First-principles data

Crystal  Symmetry  Method  Energy of formation [eV per atom]
InKO2  #164  DFT-PBEsol  -1.62
LaSO  Cmce  r2SCAN+rVV10  -2.98